Computed values

Q: What does r2SCAN+rVV10 give for the TiNi4(110) surface (I4/m, No. 87) (15.9 Å slab)?
A: The E_vac − EF is 4.50 eV.

Task: estimate the r2SCAN result for V4Mo2MnFe (Pmm2, No. 25).
Answer: mean separation ⟨d⟩ between iron and its 14 closest neighbors 2.701 Å

Task: estimate the PBEsol result for BaH2Ni3V2O10 (R-3m, No. 166) (remark: not the ground state).
Answer: maximum atom-resolved spin moment 1.509 μB

Task: estimate the PET-OMAD-S (machine-learned potential) result for the (100) surface of CaY2As2 (P4/mbm) (7.8 Å film).
Answer: surface energy per unit area 1.22 J m-2

Q: What does r2SCAN give for the point defect C_N (site 2 of 4) in SnSi2N4 (Cc, No. 9) (1/16 substitution)?
A: The net spin magnetization integrated over the cell is 0.999 μB and the maximum atom-resolved spin moment is 0.399 μB.

Task: estimate the HSE06 result for HfRhPdSn (F-43m, No. 216).
Answer: mean density of states in a window of roughly ±0.2 eV centred on EF 0.439 states/eV per atom and ⟨vF⟩ 5.161 10⁵ m/s

Q: What does PBEsol give for TaRu3Ge2 (P4/mmm)?
A: The elastic stiffness constant C33 is 373.3 GPa, the elastic stiffness constant C44 is 74.94 GPa, the isotropic Poisson ratio (VRH) is 0.345, the vL (polycrystal) is 5.468 km s⁻¹, the transverse sound velocity vt of the polycrystalline aggregate is 2.657 km s⁻¹ and the Debye temperature from elastic wave velocities is 367.8 K.

Task: estimate the r2SCAN result for the point defect Pd_Ni in CaYNi4Si4 (Cmmm, No. 65) (1/12 substitution).
Answer: cell parameter a 5.618 Å, unit-cell edge length b 5.632 Å, lattice parameter c 9.580 Å, average distance from the dopant site to its 4 nearest neighbors 2.398 Å and volume change per atom 1.241 %

Q: What does PBEsol give for the point defect Ti_Hf (site 1 of 5) in Hf12In3Ga (P4/mmm, No. 123) (1/24 substitution)?
A: The mean density of states in a window of roughly ±0.4 eV centred on EF is 0.816 states/eV per atom.

Task: estimate the HISS+SOC result for the MgBiO3(11-20) surface (R-3, No. 148) (8.4 Å slab).
Answer: calculated band-gap energy 2.53 eV

Task: estimate the r2SCAN result for the neutral point defect V_Al (next to 6 Al, 3 Cu and 3 Pt) in Pt2Cu3Al2 (R3m, No. 160) (28-site supercell).
Answer: mean outward displacement of first-shell atoms from the defect site -0.001 Å and max. displacement of host atoms 0.061 Å

Task: estimate the PBEsol result for the FeCoPtNi(100) surface (I-4m2, No. 119) (3.7 Å slab).
Answer: mean density of states in a window of roughly ±0.2 eV centred on EF 1.402 states/eV per atom and maximum atom-resolved spin moment 3.040 μB